First-principles data

RbKCaCl4 (I4mm, No. 107) by hybrid DFT (HSE06) -> calculated energy gap 6.21 eV
Rh4Sn3Ge (Pm, No. 6) by DFT (r2SCAN) -> D(EF) 0.39 per eV per atom